Formula; Space group; Theory; Result
ordered In0.2Sc0.4Al0.4N; Imm2; HSE06 hybrid DFT; "crystal density 4.248 g/cm^3; mean nearest-neighbour distance 1.967 Å; a-axis lattice constant 3.296 Å; b-axis lattice constant 16.48 Å; lattice parameter c 4.731 Å; mean Sc–neighbor distance (4 nearest neighbors) 2.085 Å"
TaCu2; Immm; r2SCAN meta-GGA; "crystal density 12.45 g/cm^3; mean nearest-neighbour distance 2.591 Å; a-axis lattice constant 2.661 Å; b-axis lattice constant 3.939 Å; lattice parameter c 7.842 Å; average distance from the Cu site to its 12 nearest neighbors 2.686 Å"
Sc3Pt2Zn; P4/mmm; r2SCAN meta-GGA; "crystal density 9.138 g/cm^3; mean nearest-neighbour distance 2.843 Å; a-axis lattice constant 3.331 Å; lattice parameter c 9.668 Å; average distance from the Zn site to its 14 nearest neighbors 3.060 Å"
IrInS; Pmn21; r2SCAN meta-GGA; "crystal density 10.15 g/cm^3; mean nearest-neighbour distance 2.415 Å; a-axis lattice constant 3.034 Å; b-axis lattice constant 5.723 Å; lattice parameter c 6.387 Å; average distance from the In site to its 6 nearest neighbors 2.822 Å"
Os2S5; C2/m; r2SCAN meta-GGA; "crystal density 6.292 g/cm^3; mean nearest-neighbour distance 2.243 Å; a-axis lattice constant 10.93 Å; b-axis lattice constant 4.560 Å; lattice parameter c 7.393 Å; ∠(a, c) of the conventional cell 129.2 degrees"
Hg7S2Se3Te2; R3m; r2SCAN meta-GGA; "crystal density 7.711 g/cm^3; mean nearest-neighbour distance 2.651 Å; a-axis lattice constant 4.398 Å; lattice parameter c 75.60 Å; average distance from the Hg site to its 4 nearest neighbors 2.699 Å"
Ti4N3O; Cmmm; r2SCAN meta-GGA; "crystal density 5.403 g/cm^3; mean nearest-neighbour distance 2.078 Å; a-axis lattice constant 6.001 Å; b-axis lattice constant 8.510 Å; lattice parameter c 3.003 Å; average distance from the Ti site to its 6 nearest neighbors 2.126 Å"
MoRh3Al2; P4/mmm; r2SCAN meta-GGA; "crystal density 9.318 g/cm^3; mean nearest-neighbour distance 2.585 Å; a-axis lattice constant 2.868 Å; lattice parameter c 9.937 Å; average distance from the Rh site to its 8 nearest neighbors 2.621 Å"